First-principles data

[LAK] HfSnSi2O8 (I-4m2) (remark: doubtful: it includes the strain energy of another functional's geometry): ΔE_mix vs. I41/amd HfSiO4 and I41/amd SnSiO4 = -3.636 meV/atom